Simulation summary

Ba₂LuAg₅S₆ (space group C2/m, monoclinic) by r²SCAN → b-axis hole effective mass 0.60 m0, hole effective mass mh* at 22° from [001] 1.2 m0, hole mass mh at 14 degrees from [101] 2.6 m0
Ba₂ScGaTe₅ (space group Cmc2₁, orthorhombic) by r²SCAN+rVV10 → b-axis hole effective mass 0.51 m0, hole effective mass along the c axis 1.2 m0, hole eff. mass (a direction) 1.4 m0
BiI₂Cl (space group C2/m, monoclinic) by r²SCAN+rVV10 → hole mass mh at 14 degrees from [10−1] 0.50 m0, hole mass mh at 12 degrees from [101] 1.3 m0, b-axis hole effective mass 1.6 m0
Rb4GeSiS6 (space group Cm) by r²SCAN+rVV10 → b-axis hole effective mass 3.9 m0, valence-band hole effective mass at an angle of 20° to the reciprocal axis c* 5.4 m0, hole mass mh at 2 degrees from [10−1] 6.1 m0
KNa₃Au₂As₂ (space group Pm, monoclinic) by r²SCAN → b-axis hole effective mass 0.48 m0, hole effective mass mh* at 5° from [001] 1.1 m0, hole effective mass at 5° from the normal to the bc plane 2.1 m0
LiTl₃Pu₂S₆ (space group C2/m, monoclinic) by r²SCAN+rVV10 → hole mass mh at 5 degrees from [10−1] 0.69 m0, hole mass mh at 13 degrees from [101] 3.3 m0, b-axis hole effective mass 50 m0
KCrO₃F (space group P1, triclinic) by r²SCAN → mh* (5° from b) 8.0 m0, hole mass mh at 17 degrees from [111] 33 m0
KLiPbCl₄ (space group P2₁/m, monoclinic) by r²SCAN+rVV10 → hole mass mh at 3 degrees from [101] 1.9 m0, b-axis hole effective mass 1.9 m0, hole mass mh at 17 degrees from [10−1] 5.7 m0
NaCuZrSeS2 (space group Cmcm) by r²SCAN → hole eff. mass (a direction) 0.23 m0, hole effective mass along the c axis 0.73 m0
Na₂PbRu₃O₈ (space group R3m, rhombohedral) by r²SCAN → valence-band hole effective mass within the ab plane 0.73 m0, hole effective mass along the c axis 1.2 m0
Cs₃Ca₂At₂Cl₅ (space group I4/mmm, tetragonal) by r²SCAN+rVV10 → valence-band hole effective mass within the ab plane 1.4 m0
Sr₂LuPaO₆ (space group P2₁/c, monoclinic) by r²SCAN → b-axis hole effective mass 1.3 m0, effective hole mass along a direction 8° from the a axis 1.5 m0, valence-band hole effective mass at an angle of 8° to the reciprocal axis c* 2.0 m0